DFT results

| formula | space group | method | remark | energy above hull (E_hull) [meV/atom] | density ρ [g/cc] |
|---|---|---|---|---|---|
| MnGe3Cl8 | P1 | r²SCAN+U+rVV10 | - | 47 | 2.98 |
| F10 K5 Li2 Pr1 | No. 62 | DFT-r2SCAN | 4f levels left out | 0.0 | 3.27 |